DD-PBE0 on HSE06 geometries predicts that Fe at the B position in zinc-blende BN (defect charge -1, total spin 2, point group approx. D2d) has a net spin on all the B atoms of 0.17 electrons, a net spin on all the Fe atoms of 3.32 electrons and a net spin on all the N atoms of 0.51 electrons. DD-PBE0 on HSE06 geometries predicts that Ga at the Si position neighboring B at the C position in 4H-SiC (P63mc, #186) (4H, charge state -1, S = 1/2, hexagonal Si and quasi-cubic C sites, approximately Cs symmetry) has a net spin on all the B atoms of 0.41 electrons, a net spin on all the C atoms of 0.35 electrons, a net spin on all the Ga atoms of 0.14 electrons and a net spin on all the Si atoms of 0.10 electrons.